DFT results

Compound, System, Functional, Remark, Result
a-InGaZnO4 cooled at a rate of 270 × 10¹² K/s, O atom (of those within 4 Å) whose 1s level changes most at an O vacancy (charge 0), LAK with a full core hole on r2SCAN geometries, such values missed their lab check; a learned potential made the glass; some sites aren't minima in HSE06; some sites include a lasting rearrangement of the glass, "spectral centre of mass of the O K-edge absorption (528 to 548 eV, 1 eV smearing, calibrated using the measured peak of ZnO, maximum among 16 sites) 538.85 eV; 1-standard-deviation spread in the center of gravity of the O K-edge absorption spectrum over 16 sites 0.20 eV; average defect-induced shift in the oxygen K-edge absorption onset over 16 sites, each referenced to the same atom without the defect -0.41 eV; ΔE_onset (O K-edge XAS, same atom with defect minus without, min over 16 sites) -1.03 eV; ΔE_onset (O K-edge XAS, same atom with defect minus without, max over 16 sites) 0.00 eV; standard deviation (1σ) of the O K-edge absorption onset shift over 16 sites 0.28 eV"
amorphous phase of In-Ga-Zn-O with 1:1:2 cation stoichiometry, "random O atom, defectless", r2SCAN with half a core hole, such values missed their lab check; a learned potential made the glass, "mean O K-edge absorption centroid energy of the 3 O atoms bonded to 2 Ga and 1 Zn (window 528–548 eV, broadening 1 eV, energy scale calibrated to the measured peak of ZnO) 539.18 eV; mean O K-edge absorption centroid energy of the 4 O atoms bonded to 1 Ga and 2 Zn (window 528–548 eV, broadening 1 eV, energy scale calibrated to the measured peak of ZnO) 538.87 eV; normalized first moment of the O K-edge absorption spectrum over 528–548 eV (1 eV broadening, calibrated to the measured ZnO peak, 6-site average for O bound to 1 In, 1 Ga and 1 Zn) 538.80 eV; mean O K-edge absorption centroid energy of the 5 O atoms bonded to 1 In and 3 Zn (window 528–548 eV, broadening 1 eV, energy scale calibrated to the measured peak of ZnO) 538.87 eV"
amorphous In-Zn oxide (In:Zn = 1:1), O atom (of those within 4 Å) whose 1s level changes most at an O vacancy (charge +2), r2SCAN with half a core hole, such values missed their lab check; a learned potential made the glass; some sites aren't minima in HSE06; some sites include a lasting rearrangement of the glass, "center of gravity of the O K-edge absorption from 528 to 548 eV (mean of 16 sites, 1 eV broadening, energy scale calibrated to the measured ZnO peak) 538.39 eV; O K-edge absorption centroid (528–548 eV, 1 eV broadening, calibrated to the measured ZnO peak, minimum over 16 sites) 537.86 eV; spectral centre of mass of the O K-edge absorption (528 to 548 eV, 1 eV smearing, calibrated using the measured peak of ZnO, maximum among 16 sites) 538.69 eV; 1-standard-deviation spread in the center of gravity of the O K-edge absorption spectrum over 16 sites 0.23 eV; mean O K-edge absorption centroid energy of the 6 O atoms bonded to 2 In and 2 Zn (window 528–548 eV, broadening 1 eV, energy scale calibrated to the measured peak of ZnO) 538.45 eV; mean O K-edge absorption centroid energy of the 4 O atoms bonded to 3 In and 1 Zn (window 528–548 eV, broadening 1 eV, energy scale calibrated to the measured peak of ZnO) 538.32 eV"